hexagonal TiPtSi (space group P6<sub>3</sub>mc) | HSE06 (remark: doubtful: it includes the strain energy of another functional's geometry) | ΔE relative to F-43m 54.01 meV per atom